Ti5In2N3 (space group R-3m, no. 166), Ge(In) center, 1/8 substitution; r2SCAN+rVV10+SOC; density of states within about 0.4 eV of the Fermi level 0.503 states/eV per atom
FeAu4 (space group I4/mmm); EAM (force field) (remark: without LO-TO splitting); highest zone-center phonon frequency 196 cm-1
Ni2AuGa, (100) film, thickness t ≈ 9 Å (ordered-cell indices); DFT (PBEsol); density of states within about 0.2 eV of the Fermi level 0.621 states/eV per atom
In2Ga2P3As (space group P1), neutral In-on-Ga antisite (site 4 of 4), 32-atom cell; CAM-B3LYP; theoretical widest gap near the Fermi level 3.714 eV; theoretical gap between filled and empty levels 3.714 eV
TiPd2 (space group I4/mmm, no. 139); rVV10; density of states within about 0.4 eV of the Fermi level 0.656 states/eV per atom
(11-20)-oriented BaInGe surface (space group P3m1, no. 156), 4.6 Å thick film; mBEEF; work function 3.29 eV
YPdGa2 (space group Cmcm), (010) surface, 10.0 Å film; r2SCAN+D3(BJ); work function 3.31 eV
(11-20)-oriented NaYSSe surface (space group R3m, no. 160), 8.0 Å thick film; HISS; electron affinity 2.25 eV
MgY4Ga3 (space group P4/mmm, no. 123), Zn(Mg) center, 1/4 substitution; HSE06 hybrid DFT; substitution energy -0.68 eV
Mg3HgZn4Te8 (space group P3m1, no. 156), Cu(Zn) center (site 1 of 4), 1/12 substitution; DFT (PBEsol) (remark: doubtful); net spin moment of the cell 0.331 μB; largest spin moment on one atom 0.069 μB
V3Zn2N (space group P4132), (001) surface, 8.1 Å film; DFT (PBEsol); work function 4.11 eV
CaYPd4Ga2 (space group P-6m2, no. 187), Y(Ga)⁰ center, 32 atoms per supercell, pure elements as reference; LAK (remark: doubtful: it includes the strain energy of another functional's geometry); formation energy 1.13 eV
(100)-oriented Al4PAs2Sb surface (space group I-42m, no. 121), 14.4 Å thick film; DFT (PBEsol); surface energy 1.09 J/m2
Co3NiB4 (space group Cm, no. 8); DFT-LDA (remark: doubtful: it includes the strain energy of another functional's geometry); energy of mixing from CoB and NiB in the Cmcm structure -5.355 meV/atom
W2MoSe2Te4 (space group P-6m2, no. 187), W(i)⁰ center, cell size N_atoms = 36; r2SCAN+rVV10; largest shift of a host atom 1.480 Å
(101)-oriented Sc3RhCo2 surface (space group P4/mmm, no. 123), 5.9 Å thick film; DFT (PBEsol); surface energy 2.27 J/m2